DFT results

[DFT-r2SCAN] YScB4 (No. 71): interband contribution to ε2 at 0.5 eV = 2.8, interband contribution to ε2 at 0.75 eV = 1.8, interband contribution to ε2 at 1 eV = 1.7, interband contribution to ε2 at 1.25 eV = 1.8, interband contribution to ε2 at 1.5 eV = 4.6, interband contribution to ε2 at 2 eV = 7.3